Ag2Cu in P3m1, Li substituting for Ag (site 6 of 6), 1 in 24
functional: r²SCAN
ΔE_sub: -0.45 eV

Cu2SnCl6, 2D form
functional: r²SCAN
IP: 6.03 eV

Hf2Nb2Se3STe4 in P1
functional: r²SCAN+D3(BJ)
volume: 25.8 A^3/atom

BaNiAuP in P4/nmm, (101) surface, 7.3 Å film
functional: GGA-PBEsol
surface energy per unit area: 0.86 J m-2

ZrAuZn2 in F-43m, (110) surface plane, 9.1 Å thin film
functional: PET-OMat-S (machine-learned potential)
surface energy per unit area: 1.12 J m-2

Na2PdCl6 (sodium hexachloropalladate(IV)), 2D form
functional: OFR2
conduction band minimum below the vacuum level: 5.80 eV

Hf4Mn in I4/m, neutral carbon in an interstitial position, supercell of 25 atoms, under hafnium-rich conditions
functional: MACE-MPA-0 (machine-learned potential)
E_f: -1.30 eV

Sc2ZrN3 in Immm, (001) surface plane, 4.8 Å thin film
functional: r²SCAN
calculated E_g: 0.00 eV

NiBi in Cmcm, (100) surface, 5.5 Å film
functional: r²SCAN+rVV10
work function Φ: 4.22 eV

CaZrP2 in R-3m, zirconium-site titanium, 1 out of 7
functional: v2-sregTM
electronic density of states near the Fermi level (within about 0.4 eV): 0.171 states/eV per atom

LaYAl2 in P4/mmm, (110) surface plane, 10.3 Å thin film
functional: r²SCAN
electronic density of states near the Fermi level (within about 0.2 eV): 0.558 states/eV per atom

MgHfPtZn in F-43m, platinum-site aluminum, doped with 25% aluminum
functional: HSE
electronic density of states near the Fermi level (within about 0.4 eV): 0.263 states/eV per atom

Fe5Ir7 in Cmmm
functional: r²SCAN
remark: not the ground state
net magnetic moment μ: 1.28 Bohr magnetons per atom

Sc5NiAg4 in P4/mmm, (110) surface plane, 9.3 Å thin film
functional: HSE
work function Φ: 3.46 eV

Hf4S5Te3 in Pm, neutral Hf interstitial, 24-atom cell, from the pure elements
functional: r²SCAN+D3(BJ)
E_f: -0.57 eV

ZrNi3Zn2 in P-3m1, (10-10) surface plane, 10.8 Å thin film
functional: AM05
electronic density of states near the Fermi level (within about 0.2 eV): 0.659 states/eV per atom